Computed values

## tetragonal Rb$_2$Mn$_4$O$_9$ in P4$_2$/m
r2SCAN meta-GGA results
net magnetic moment μ: 0.8 μB per atom